Computed values

r2SCAN predicts that the (001) surface of BaPt4In6 (space group I-42m) (14.9 Å film) has a density of states within about 0.2 eV of the Fermi energy of 0.479 states/eV per atom.

HSE06 predicts that AlB2-type HfB2(10-11) (space group P6/mmm, hexagonal) (10.6 Å film) has a density of states within about 0.2 eV of the Fermi energy of 0.197 states/eV per atom.

SCAN+rVV10 predicts that the (10-11) surface of Sr4Pt2Au (space group R-3m) (8.8 Å film) has a density of states within about 0.2 eV of the Fermi energy of 0.694 states/eV per atom.

r2SCAN+SOC predicts that CaY2Au2CuIn3(110) (space group Amm2, orthorhombic) (5.4 Å film) (remark: doubtful) has a density of states within about 0.2 eV of the Fermi energy of 0.664 states/eV per atom.